Computed values

BH$_{3}$ adsorbed on the (111) surface of Rh precovered with 2.5 Me-amd per nm², 1.57 nm² cell, Me-amd: N,N'-dimethylacetamidinate by RPBE//rev-vdW-DF2 (remark: the same calculation in rev-vdW-DF2 missed its lab check on clean surfaces; the clean surface's cell may differ in width) -> shift in adsorption energy vs. the clean surface (positive if weaker) 0.17 eV